DFT results

PBEsol ΔSCF on r²SCAN+rVV10 geometries run on Mo(110)-(2×1)-O (θ = 1/2, 3-fold hollow sites), O atom (in CH3O; bonded to C, and to 3 Mo of the surface) of reacted SiMe3(OMe) (split into C3H9Si (on O) and CH3O (on Mo)), at a coverage of 0.89/nm² (remark: its lab check passed, but had no case like this; other products may be lower) finished: core-level O 1s binding energy (from the Fermi level, calibrated to one measured line) = 532.31 eV
transition-state theory on r²SCAN+rVV10 run on densified non-crystalline SiO2, one Cl2 molecule, one amorphous cell, at its Si9O9 ring bottleneck, nearest atom 1.96 Å from the center in the gas-free matrix, minimum penetrant–matrix distance Cl–O 2.59 Å (remark: not checked against measurements; the glass is a bond-switching model; for the intact gas, which may also react with the glass; uncertain by an order of magnitude or more; a real film may be far more permeable) finished: log10 of the permeability in mol/(m s Pa) (that cell's, dilute gas, 25 °C) = -60.6, log10 of the permeability in mol/(m s Pa) (that cell's, dilute gas, 200 °C) = -44.3, log10 of the permeability in mol/(m s Pa) (that cell's, dilute gas, 400 °C) = -36.0, log10 of the permeability in mol/(m s Pa) (that cell's, dilute gas, 900 °C) = -27.5